Calculated properties

## one Ta atom on free-standing pristine monolayer InSe
HSE06+rVV10 on r2SCAN+rVV10 geometries results
remark: the same calculation in r2SCAN+rVV10 missed its lab check; the atom pulls one of the sheet's from its place
energy relative to the free atom (at the transition state for passing through): -3.42 eV

## Cr adatom on freestanding 1H-MoS2 (monolayer) with one Mo atom substituted by Re
HSE06+rVV10 on r2SCAN+rVV10 geometries results
remark: the same calculation in r2SCAN+rVV10 missed its lab check; the top is a crossing of two electronic states
energy relative to the free atom (at the transition state for passing through): 1.07 eV
energy relative to an adatom on the pristine sheet (at the transition state for passing through): 2.28 eV

## one Cr atom on a free-standing pristine HfSe2 monolayer with the octahedral 1T structure
r2SCAN+rVV10 results
remark: this method missed its lab check; may not be converged
energy relative to the free atom (at the transition state for passing through): 0.58 eV
energy relative to bulk Cr (at the transition state for passing through): 4.33 eV

## one In atom on a free-standing pristine HfS2 monolayer with the octahedral 1T structure
rev-vdW-DF2 on r2SCAN+rVV10 geometries results
remark: the same calculation in r2SCAN+rVV10 missed its lab check; may not be converged
energy relative to the free atom (at the transition state for passing through): 3.17 eV

## one Sn atom on free-standing monolayer 1H-MoS2 with a 21.8° tilt boundary of pentagons and heptagons, with S-S bonds
r2SCAN+rVV10 results
remark: this method missed its lab check; the top is a crossing of two electronic states
energy relative to the free atom (at the transition state for passing through): -0.76 eV
energy relative to bulk Sn (at the transition state for passing through): 2.63 eV
energy relative to an adatom on the pristine sheet (at the transition state for passing through): 0.43 eV

## one Zr atom on free-standing monolayer h-BN with a single B vacancy whose 3 rim atoms are replaced by O
HSE06+rVV10 on r2SCAN+rVV10 geometries results
remark: the same calculation in r2SCAN+rVV10 missed its lab check; the highest hop lies on one face, not in the crossing
energy relative to the free atom (at the transition state for passing through): -0.08 eV
energy relative to an adatom on the pristine sheet (at the transition state for passing through): 1.03 eV

## single V atom on freestanding pristine monolayer 1H-MoSe2
HSE06+rVV10 on r2SCAN+rVV10 geometries results
remark: the same calculation in r2SCAN+rVV10 missed its lab check; the top is a crossing of two electronic states
energy relative to the free atom (at the transition state for passing through): -0.34 eV

## free-standing monolayer 1H-MoS2 with a 21.8°, S-S-bonded 5-7 tilt boundary and one adsorbed Ag atom
rev-vdW-DF2 on r2SCAN+rVV10 geometries results
remark: the same calculation in r2SCAN+rVV10 missed its lab check; the path didn't fully converge
energy relative to the free atom (at the transition state for passing through): -0.28 eV
energy relative to an adatom on the pristine sheet (at the transition state for passing through): 0.43 eV

## one Al atom on free-standing pristine monolayer 1T-HfSe2
r2SCAN+rVV10 results
remark: this method missed its lab check; may not be converged
energy relative to the free atom (at the transition state for passing through): 0.40 eV
energy relative to bulk Al (at the transition state for passing through): 4.13 eV

## one Hf atom on free-standing monolayer 1T-SnS2 with two S vacancies, one in each face and as close as they can be
HSE06+rVV10 on r2SCAN+rVV10 geometries results
remark: the same calculation in r2SCAN+rVV10 missed its lab check
energy relative to the free atom (at the transition state for passing through): -5.96 eV
energy relative to an adatom on the pristine sheet (at the transition state for passing through): 0.39 eV

## W single atom + V_S(top) + V_S(bottom), nearest pair, in free-standing 1T-SnS2 monolayer
r2SCAN+rVV10 results
remark: this method missed its lab check
energy relative to the free atom (at the transition state for passing through): -5.14 eV
energy relative to bulk W (at the transition state for passing through): 3.22 eV
energy relative to an adatom on the pristine sheet (at the transition state for passing through): -0.08 eV

## one Cr atom on substrate-free graphene with a complex of one C vacancy and 3 N substitutionals on its rim sites
r2SCAN+rVV10 results
remark: this method missed its lab check; the saddle is unconfirmed
energy relative to the free atom (at the transition state for passing through): -1.91 eV
energy relative to bulk Cr (at the transition state for passing through): 1.84 eV
energy relative to an adatom on the pristine sheet (at the transition state for passing through): -1.49 eV

## one Rh adatom on free-standing monolayer 1H-MoS2 with two S vacancies, one per face at the closest possible separation, under 4% biaxial tensile strain
HSE06+rVV10 on r2SCAN+rVV10 geometries results
remark: the same calculation in r2SCAN+rVV10 missed its lab check; may not be converged
energy relative to the free atom (at the transition state for passing through): -4.73 eV
energy relative to an adatom on the pristine sheet (at the transition state for passing through): -1.88 eV

## one Pt atom on a free-standing pristine ZrS2 monolayer with the octahedral 1T structure
rev-vdW-DF2 on r2SCAN+rVV10 geometries results
remark: the same calculation in r2SCAN+rVV10 missed its lab check; may not be converged
energy relative to the free atom (at the transition state for passing through): -2.87 eV

## one Co atom on unsupported 1T-PtSe2 monolayer with one missing Pt atom
HSE06+rVV10 on r2SCAN+rVV10 geometries results
remark: the same calculation in r2SCAN+rVV10 missed its lab check; may not be converged
energy relative to the free atom (at the transition state for passing through): -1.72 eV
energy relative to an adatom on the pristine sheet (at the transition state for passing through): -0.06 eV

## one Ni atom on free-standing monolayer 1H-MoS2 with two S vacancies, one in each face and as close as they can be, at 2% biaxial tension
RPBE on r2SCAN+rVV10 geometries results
remark: the same calculation in r2SCAN+rVV10 missed its lab check; the top is a crossing of two electronic states
energy relative to the free atom (at the transition state for passing through): -1.95 eV
energy relative to an adatom on the pristine sheet (at the transition state for passing through): 0.78 eV

## individual Ir atom on a free-standing 1H-MoS2 membrane with a defect cut from its upper face by removing one Mo and three S atoms bonded to it
r2SCAN+rVV10 results
remark: this method missed its lab check; the top is a crossing of two electronic states
energy relative to the free atom (at the transition state for passing through): -7.97 eV
energy relative to bulk Ir (at the transition state for passing through): -0.39 eV
energy relative to an adatom on the pristine sheet (at the transition state for passing through): -4.78 eV

## one Sc atom on substrate-free graphene with a complex of one C vacancy and 3 N substitutionals on its rim sites
r2SCAN+rVV10 results
remark: this method missed its lab check; the saddle is unconfirmed; an electronic state is unsure
energy relative to the free atom (at the transition state for passing through): -3.82 eV
energy relative to bulk Sc (at the transition state for passing through): 0.38 eV
energy relative to an adatom on the pristine sheet (at the transition state for passing through): -2.26 eV

## individual Fe atom on a free-standing 1H-WSe2 membrane with a defect cut from its upper face by removing one W and three Se atoms bonded to it
r2SCAN+rVV10 results
remark: this method missed its lab check; the top is a crossing of two electronic states
energy relative to the free atom (at the transition state for passing through): -4.90 eV
energy relative to bulk Fe (at the transition state for passing through): -0.01 eV
energy relative to an adatom on the pristine sheet (at the transition state for passing through): -3.61 eV

## one Bi atom on unsupported 1T-PtSe2 monolayer with one missing Pt atom
RPBE on r2SCAN+rVV10 geometries results
remark: the same calculation in r2SCAN+rVV10 missed its lab check
energy relative to the free atom (at the transition state for passing through): 0.01 eV
energy relative to an adatom on the pristine sheet (at the transition state for passing through): 0.23 eV

## single Fe adatom on free-standing monolayer h-BN with an H-terminated six-atom ring vacancy (6 rim atoms, one H each)
HSE06+rVV10 on r2SCAN+rVV10 geometries results
remark: the same calculation in r2SCAN+rVV10 missed its lab check; a lower path may be missing
energy relative to the free atom (at the transition state for passing through): 1.08 eV
energy relative to an adatom on the pristine sheet (at the transition state for passing through): 1.07 eV

## one Au adatom on free-standing graphene with a H-saturated four-atom hole (one C and its three neighbours removed), one H per each of 6 edge atoms
RPBE on r2SCAN+rVV10 geometries results
remark: the same calculation in r2SCAN+rVV10 missed its lab check; the highest hop lies on one face, not in the crossing
energy relative to the free atom (at the transition state for passing through): 0.64 eV
energy relative to an adatom on the pristine sheet (at the transition state for passing through): 0.43 eV

## Zr adatom on free-standing graphene with a F-passivated six-atom pore (one ring missing), one F on each of the 6 rim atoms
HSE06+rVV10 on r2SCAN+rVV10 geometries results
remark: the same calculation in r2SCAN+rVV10 missed its lab check
energy relative to the free atom (at the transition state for passing through): -1.75 eV
energy relative to an adatom on the pristine sheet (at the transition state for passing through): 0.26 eV

## one Ir atom on freestanding graphene containing a 55-77 Stone-Wales defect
HSE06+rVV10 on r2SCAN+rVV10 geometries results
remark: the same calculation in r2SCAN+rVV10 missed its lab check; the atom heals the defect; the highest hop lies on one face, not in the crossing
energy relative to the free atom (at the transition state for passing through): -0.06 eV
energy relative to an adatom on the pristine sheet (at the transition state for passing through): 1.12 eV